Formula & Space group & System & Method & Calculated smallest direct gap [eV] \\
\hline
MgCdS2 & R3m & (11-20) surface, 10.2 Å film & HISS & 3.641 \\